[hybrid DFT (HSE06)] Nb4Pd8TlInGa2 (Fmmm) (remark: doubtful: it includes the strain energy of another functional's geometry): energy of mixing from Nb2Pd4InGa and Nb2Pd4TlGa in the Pmmm structure = 1.093 meV/atom